Computed values

Task: estimate the transition-state theory on r²SCAN+rVV10 (no better than guessing on published processes) result for the initial uptake of bis(cyclopentadienyl)ruthenium with no inhibitor on bare Ru(0001) versus hydroxylated wurtzite ZnO(0001), with 5.6 bridging OH per nm² (precursor at 10 Pa) (remark: this method missed its lab check on sticking probabilities; first steps on ideal surfaces, not a film's selectivity; the limits are for a further step that takes 1 s or no time; this approach missed its lab check on selectivity; uptake on Ru(0001) may be too high).
Answer: lower limit of log10 of the uptake rate on Ru(0001) over that on ZnO (150 °C) 13.2, lower limit of log10 of the uptake rate on Ru(0001) over that on ZnO (250 °C) 11.6, lower limit of log10 of the uptake rate on Ru(0001) over that on ZnO (350 °C) 10.4, upper limit of log10 of the uptake rate on Ru(0001) over that on ZnO (150 °C) 16.9, upper limit of log10 of the uptake rate on Ru(0001) over that on ZnO (250 °C) 14.0 and upper limit of log10 of the uptake rate on Ru(0001) over that on ZnO (350 °C) 12.4